ωB97M(2)//PBE0-D3(BJ) gives gaseous Fe(dmp)3 (dmp: 3-dimethylaminopropyl) (remark: a ground state's spin is unsure) an energy of the sextet relative to the quartet of 60.3 kJ/mol and an energy of the doublet relative to the quartet of -11.5 kJ/mol.